r2SCAN with HSE06 band edges run on zinc-blende CdS [F-43m], interstitial Ru (remark: a lower state may be missing; less sure for a partly filled d or f shell; a charge may not be stable; an unsure finite-size correction) finished: transition level above valence band (+3/+2) = 0.27 eV, transition level below conduction band (+3/+2) = 1.84 eV
r2SCAN+rVV10//rev-vdW-DF2 run on reaction Ta(N(CH3)2)2(NH2)* → Ta(HN(CH3)2)(N(CH3)2)(NH)* on N-terminated ε-TaN(10-11) (remark: this method puts whole depositions too far uphill) finished: reaction energy (each species adsorbed separately) = -0.21 eV